In-Ga-Zn oxide (amorphous, 1:3:2 metal atomic ratio), Zn atom (bonded to 4 O; 3.38 Å from the defect) at interstitial H (charge -1; as a hydroxyl; nearest metals Ga at 2.4 Å, Ga at 2.7 Å, Ga at 2.7 Å, In at 2.7 Å and In at 2.8 Å) by r²SCAN (remark: such values missed their lab check; a learned potential made the glass; metals trap two of the electrons, and in HSE06 such forms are almost never as stable as charge +1; the sign means little, as η is near 1) -> zinc-67 quadrupolar coupling C_Q 17.1 MHz, EFG tensor asymmetry 0.99
surface step Si3H8(ads) → SiH3SiH2(ads) + SiH3(ads) on Ni/Si-terminated NiSi(111) with a preadsorbed Cl coverage of 6.9 nm⁻², surface cell area 1.16 nm² by harmonic transition-state theory on r2SCAN+rVV10//rev-vdW-DF2 (remark: the same calculation in rev-vdW-DF2 missed its lab check on clean surfaces' barriers; an adsorbed state may be short-lived) -> log10 of the rate constant of the forward reaction in s⁻¹ at 200 °C -9.9, log10 of the rate constant of the forward reaction in s⁻¹ at 300 °C -6.2, log10 of the rate constant of the forward reaction in s⁻¹ at 400 °C -3.6
transition state in the aqueous cleavage of the Ge-Ge bond of GeH2(OH)-GeH3 (a cluster model of germanium) by HF with H3O⁺, 3 further explicit waters, etchant at 1 mol/L, its parts already together, direct path with no adduct; at this point: Ge-F forms, Ge-Ge breaks and 3 H transfers by ωB97M-V/SMD//B3LYP-D4 -> Wiberg bond index (WBI) for the Ge-Ge bond to the departing group 0.18, IAO charge on the central Ge atom 1.18 e, net atomic charge of the leaving Ge from IAO population analysis -0.26 e, Wiberg bond order of the Ge–F bond being formed 0.54
Cl-substituted cubic ZnS (F-43m) ([Cl] = 8.0×10²⁰ cm⁻³, 3.12% of S sites), periodically repeated neutral dopants, lattice constants fixed at the undoped r2SCAN values, no SOC by TASK on r2SCAN geometries (remark: not checked against measurements) -> doped-to-undoped band velocity ratio at the Fermi surface, corrected for supercell band folding 0.97, unfolded-band spectral weight at k_F 90 %, contribution of chlorine orbitals to the band on the Fermi surface (FS) 3.5 %, replaced-atom character of the undoped band at the Fermi surface 1.7 %
4H-SiC (space group P63mc), Mg on Si's site next to a vacancy of Si, in its lowest form at each charge by HSE (remark: the spin is unsure; not checked against measurements) -> formation enthalpy change ΔH_f of the defect (q = +1, E_F = E_VBM) at -1.5% hydrostatic volumetric strain 190 meV, formation enthalpy change ΔH_f of the defect (q = +1, E_F = E_VBM) at +1.5% hydrostatic volumetric strain -209 meV, E_form(ε_biax = -2%) − E_form(ε_biax = 0), (001) plane, q = +1, E_F = E_V 253 meV, E_form(ε_biax = +2%) − E_form(ε_biax = 0), (001) plane, q = +1, E_F = E_V -391 meV, change in defect formation energy at -1% strain under uniaxial stress along [100] for charge state +1, most favorable orientation, Fermi level at the VBM 19 meV, change in defect formation energy at +1% strain under uniaxial stress along [100] for charge state +1, most favorable orientation, Fermi level at the VBM -115 meV
strontium-doped wurtzite Zn0.67Mg0.33O (4.17% of cation sites), zero pressure, single Zn30Mg16Sr2O48 SQS realization, uniform (no nucleation or domain walls) switching through the layered hexagonal structure by HSE06 on r2SCAN+rVV10 geometries -> calculated bandgap energy (at the transition state) 3.30 eV
amorphous In-Ga-Zn oxide (In:Ga:Zn = 5:1:6), Zn atom (bonded to 4 O; 3.30 Å from the defect) at interstitial H (charge -1; as H on metal; nearest metals Zn at 1.6 Å, In at 2.6 Å, Zn at 2.7 Å, Ga at 3.1 Å and Zn at 3.1 Å) by LAK on r2SCAN geometries (remark: such values missed their lab check; a learned potential made the glass; usually not the lowest form at this charge; includes a lasting rearrangement of the glass) -> zinc-67 quadrupolar coupling C_Q 20.9 MHz
a Ga dangling bond (backed by three N) with Ge in place of the Ga near the interface of Si3N4 on the polar faces of GaN, 0.6 Å into the GaN from interface 1, the Ga face, (0001), of GaN against Si3N4 by HSE (remark: one site in one model; shallow levels aren't counted) -> q(E_F = E_VBM), GaN 2 e, stable charge state for the Fermi level at the GaN conduction band minimum 0.00 e
reaction Cu(hfac)(vtms)(g) + 1/2 N2H4(g) → Cu(s) + Hhfac(g) + vtms(g) + 1/2 NHNH(g), Hhfac: hexafluoroacetylacetone (enol), hfac: hexafluoroacetylacetonate, vtms: vinyltrimethylsilane, SiC5H12 by optB88-vdW//rev-vdW-DF2 (remark: this method missed its lab check, putting depositions too far uphill) -> ΔE_rxn (electronic) 0.72 eV, ΔG_rxn (200 °C, each gas at 1 bar) -0.24 eV, ΔG_rxn (300 °C, each gas at 1 bar) -0.42 eV, ΔG_rxn (400 °C, each gas at 1 bar) -0.60 eV
an interstitial O2 molecule in amorphous In-Ga-Zn oxide (In:Ga:Zn = 2:1:1), charge -1, as a superoxide ion, with O bonded to In at 2.35 Å, Zn at 2.44 Å, and O bonded to Ga at 2.09 Å, In at 2.41 Å by r²SCAN (remark: a learned potential made the glass) -> O–O bond length 1.328 Å, highest local vibrational mode frequency of the defect (harmonic, frozen host) 1150 1/cm, mean Bader atomic charge Q_B of the specified O atoms -0.42 e
TiSi2 (space group Fddd), randomly placed Pd atoms on Ti sites, 2.9 per 100 lattice sites, or 9% of the Ti sites by LDA on PBEsol geometries -> N(E_F) 0.35 states/(eV atom)
Ni(EtCp)2 adsorbed on Al/Ni-terminated NiAl(110) precovered with 1.8 CH3CH(CH2)CH3 per nm², surface cell area 1.64 nm² by rev-vdW-DF2 (remark: this method missed its lab check on clean surfaces) -> adsorption energy ΔE_ads (exothermic negative) -1.20 eV
ordered Hf0.5Zr0.5O2 (space group #7), C–W defect pair (C_O–W_Hf), ordered alloy, ground-state structure in each charge state by DD-r2SCAN (remark: not checked against measurements) -> Ω_rel at q = 0 -0.3 Å3, dE_f/dε for biaxial strain in the (001) plane, tension positive, q = 0 -2 meV/%, dE_f/dε (uniaxial stress ∥ [100], tensile ε > 0, q = 0) -8 meV/%
In-Ga-Zn oxide (amorphous, 2:1:2 metal atomic ratio), O atom (bonded to 1 In and 3 Zn; 2.52 Å from the defect) at an O vacancy holding one H (charge -1; as H on metal; the missing O was bonded to 1 Ga and 3 Zn; nearest metals Zn at 1.7 Å, Ga at 2.1 Å, Zn at 2.5 Å, Zn at 2.8 Å and In at 2.8 Å) by r²SCAN (remark: such values missed their lab check; a learned potential made the glass; it may ionize in a larger cell; metals trap two of the electrons, and in HSE06 such forms are almost never as stable as charge +1) -> ¹⁷O quadrupolar coupling constant C_Q 1.63 MHz, EFG tensor asymmetry 0.40
CuPd (space group #221), (111) slab, outermost Pd atom on the Pd-terminated side of a relaxed Cu/Pd-terminated slab, 15.5 Å thick, 1×1 surface cell, interlayer spacing 0.86 Å at the cut by r²SCAN -> vertical shift from the bulk lattice site (positive towards the vacuum) -0.13 Å, lateral atomic relaxation from the bulk-truncated position 0.00 Å, partial charge from Bader analysis -0.17 e, minimum Pd-Cu distance 2.48 Å
Al vacancy near the interface of SiO2 on the polar faces of Al0.25Ga0.75N, 5.9 Å into the Al0.25Ga0.75N from interface 1, the metal face, (0001), of Al0.25Ga0.75N against SiO2, at a site bonded to 4 N, Fermi level at the VBM of Al0.25Ga0.75N, against fcc Al by HSE (remark: one site in one model; a hybrid's energy for a metal is a doubtful reference; not checked against measurements) -> E_f (q = -1) 10.40 eV
a single Al adatom on Nb(110) by r2SCAN+rVV10 (remark: this method missed its lab check on metal adatoms) -> adatom binding energy relative to the free atom (negative = bound) -3.697 eV
hydroxylated α-Al2O3(0001) (15.3 bridging OH/nm²), band of the antisymmetric C-H stretch of CH3 bonded to Si (6 modes per cell) at the reacting site before the step O-SiMe3* + ZnEt2 → O-ZnEt* + SiMe3Et (earlier: SiMe3(NMe2) binds at O-H and loses NMe2 as HNMe2), cell area 1.4 nm² by r2SCAN+rVV10 (remark: such values missed their lab check in r2SCAN+rVV10) -> ν̃_harm of the band's lowest-wavenumber component 3071 1/cm, highest harmonic frequency in the band 3098 1/cm
ligand-elimination step Rh(CH2CHCH2)* + H* → Rh* + CH3CHCH2* on Rh(100) by r2SCAN+rVV10//rev-vdW-DF2 (remark: the same calculation in rev-vdW-DF2 missed its lab check; the saddle is only one stage's, and another may be higher; DFT didn't follow the whole path) -> activation barrier with respect to the separately adsorbed reactants 0.77 eV
otherwise H-covered Si(110), band of the bend of SiH bonded to Ge and two Si (2 modes per cell) beside the reacting site before the step Si2H6(g) → Si2H5* + H* (at two bonded surface atoms (bare Si and bare Ge)), 1.3 nm² cell by rev-vdW-DF2 -> intensity-weighted mean harmonic frequency 597 1/cm
amorphous ZrO2 on amorphous Al2O3, Zr atom (bonded to 6 O at 2.02 to 2.27 Å; 4.2 Å from the defect's centre; 4.9 Å into the amorphous ZrO2 from the interface) at interstitial H (charge +1; 2.4 Å into the amorphous ZrO2 from the interface) in a stack by HSE06 ΔSCF (remark: atoms' shifts narrowly missed their lab check; one small model of the interface) -> Zr 3d chemical shift from the average binding energy in the bulk-like region of the amorphous ZrO2 in the absence of the defect 0.13 eV
gas-phase conversion of W(CH3)6 to W(CH3O)(CH3)5 via protonolysis by CH3OH with release of CH4 by transition-state theory with Eckart tunneling on ωB97M-V//ωB97X-D3(BJ) (remark: this method missed its lab check on rates) -> log10 of the reaction efficiency k/k_coll at 100 °C in the high-pressure limit -11.9, log10 of the reaction efficiency k/k_coll at 200 °C in the high-pressure limit -10.8, log10 of the reaction efficiency k/k_coll at 300 °C in the high-pressure limit -10.0, log10 of the reaction efficiency k/k_coll at 400 °C in the high-pressure limit -9.4
Ge(111)-2×2 with adatoms, otherwise clean, reaction I* + H* → HI(g) (recombinative desorption) at an adatom and the nearest rest atom (Ge-I and Sn-H), 1.66 nm² surface cell by transition-state theory on rev-vdW-DF2//r2SCAN+rVV10 (remark: r2SCAN+rVV10 missed its lab check on barriers; the products lie above the transition state; the saddle may be that of another motion) -> common logarithm of the reaction rate constant over the barrier (s⁻¹) at T = 300 °C 7.0, common logarithm of the reaction rate constant over the barrier (s⁻¹) at T = 400 °C 7.9, common logarithm of the reaction rate constant over the barrier (s⁻¹) at T = 500 °C 8.6
short-circuited capacitor of tetragonal P4mm BaTiO3 (001) between a SrO-terminated SrRuO3(001) bottom electrode and a SrO-terminated SrVO3(001) top electrode, 17 cation planes thick, ending in TiO2, cubic perovskite SrRuO3 and cubic perovskite SrVO3 strained to fit the film, abrupt single-domain model, polarized away from the top interface, planes counted from the interface that the polarization points away from by r2SCAN+rVV10 (remark: not checked against measurements) -> average cation Bader charge in cation layer 1 2.30 e, average cation Bader charge in cation layer 2 1.56 e, average cation Bader charge in cation layer 3 2.30 e, average cation Bader charge in cation layer 4 1.56 e, average cation Bader charge in cation layer 5 2.29 e, average cation Bader charge in cation layer 6 1.56 e